Bi1 La1 Sr1 [P4/nmm] / r²SCAN+rVV10 / P(E_F): -76 %
Al1 Mg30 Mn1 O32 [P4/mmm] / r²SCAN+U / P(E_F): -97 %
As1 Au1 Ba6 [P-31c] / r2SCAN / P(E_F): -15 %
Ba2 La1 Pd1 [P4/nmm] / r2SCAN / P(E_F): 8 %